Formula; Symmetry; Functional; Net moment [μB per atom]
NaSnF3; #160; r2SCAN meta-GGA; 0.00